Computed values

With RPBE on rescaled r2SCAN geometries (VASP), we obtain for interstitial helium at an intrinsic stacking fault on the (111) plane of Al (aluminum) (Fm-3m, no. 225) (remark: not checked against measurements) an E_seg at the most favorable fault site, negative for attraction to the fault of -0.265 eV.

Calculations on Ni substituting for Ru at the (10-11) coherent twin boundary in Ru (ruthenium) (P6_3/mmc, no. 194) with PBEsol on r2SCAN geometries (remark: not checked against measurements) yield an E_seg at the tighter in-plane site of the fault, negative for binding of -0.435 eV.

With PBEsol on r2SCAN geometries, we obtain for Mg on Ga's site at the coherent twin boundary on (111) in GaSb (F-43m) (a rotation twin, charge -1) (remark: not checked against measurements) a dopant segregation energy at the site closest to the fault plane, taken from the side of the polar fault with the lower dopant energy, negative values meaning segregation is favored of -0.010 eV.

Calculations on Ti in place of one Si atom 0.6 Å below the Ni-terminated δ-Ni2Si(100) surface (axes b < a < c) with rev-vdW-DF2 (remark: this method missed its lab check on pure metals) yield a segregation energy relative to the equivalent site 3.5 Å below the surface (negative if this site is favored) of 0.25 eV.

Calculations on Sb substituting for As at the (110) antiphase boundary in AlAs (aluminum arsenide) (F-43m, no. 216) (after a lateral shift from the ideal structure, charge state 0) with PBEsol on r2SCAN geometries (remark: not checked against measurements; the reference site may not be converged) yield a segregation energy at the site closest to the fault plane (negative = bound) of -0.291 eV.

Calculations on Li substituting for Cu at the unstable stacking fault for 1/6[11-2] slip on (111) in Cu (copper) (Fm-3m, no. 225) with RPBE on r2SCAN geometries (remark: not checked against measurements) yield a segregation energy at the site closest to the fault plane (negative = bound) of -0.030 eV.

With r2SCAN+rVV10 on rescaled rev-vdW-DF2 geometries, we obtain for a single Sn-for-Co substitution 0.7 Å under the terminating Si plane of CoSi2(111) (optimized geometry has Sn off its nominal site) (remark: the same calculation in rev-vdW-DF2 missed its lab check on pure metals; the thin clean slab is slightly more stable with its upper planes slid; reference state: metastable, as a structure with a displaced host atom lies lower) a segregation energy relative to the equivalent site 3.8 Å below the surface (negative if this site is favored) of -2.67 eV.

With r2SCAN (VASP), we obtain for Se_Sb at the (111) intrinsic stacking fault in InSb (indium antimonide) (F-43m, no. 216) (defect charge of +1) (remark: not checked against measurements; uncertain by about 0.005 eV from the potential step across the fault) a dopant segregation energy at the site closest to the fault plane, taken from the side of the polar fault with the lower dopant energy, negative values meaning segregation is favored of -0.017 eV.

With RPBE on r2SCAN geometries, we obtain for Ti_W at the (110) stacking fault in WSi2 (tungsten disilicide) (I4/mmm, no. 139) (one half-crystal displaced by 1/4[1-11] relative to the other) (remark: not checked against measurements) a segregation energy at the site closest to the fault plane (negative = bound) of -0.293 eV.

With PBEsol on r2SCAN geometries, we obtain for Y on Ga's site at the extrinsic stacking fault on (0001) in GaN (P63mc) (charge 0) (remark: not checked against measurements) a segregation energy at the site closest to the fault plane (negative = bound) of 0.165 eV and an E_seg at the most stable site near the fault, negative for binding of 0.020 eV.

Calculations on a single Nb-for-Ti substitution 1.0 Å under the terminating Si plane of C54 TiSi2(111) (shortest axis a, longest axis c) with r2SCAN+rVV10 on rescaled rev-vdW-DF2 geometries (remark: the same calculation in rev-vdW-DF2 missed its lab check on pure metals; the clean surface is partly reconstructed; reference state: run without spin, though it may be magnetic) yield a segregation energy relative to the equivalent site 4.7 Å below the surface (negative if this site is favored) of 0.16 eV.

Calculations on Si_P at the (111) intrinsic stacking fault in InP (indium phosphide) (F-43m, no. 216) (defect charge of -1) with HSE06 on r2SCAN geometries (VASP) (remark: not checked against measurements; uncertain by about 0.005 eV from the potential step across the fault) yield a dopant segregation energy at the site closest to the fault plane, taken from the side of the polar fault with the lower dopant energy, negative values meaning segregation is favored of 0.028 eV and a dopant segregation energy at the most favorable site near the fault, taken from the side of the polar fault with the lower dopant energy, negative values meaning segregation is favored of 0.004 eV.